compound  space group  theory  remark  enthalpy of formation [eV atom⁻¹]
Mg2YbWO6  R3  DFT (PBEsol)  -  -2.83
ZrPdCuIn  P-43m, cubic  r2SCAN meta-GGA  -  -0.53
VSnS2Se2  C2/m  SCAN+rVV10  doubtful: it includes the strain energy of another functional's geometry  -0.61
ordered Sn<sub>0.5</sub>Ge<sub>0.5</sub>Se  P4/mmm, tetragonal  SevenNet-l3i5 (machine-learned potential)  -  -0.30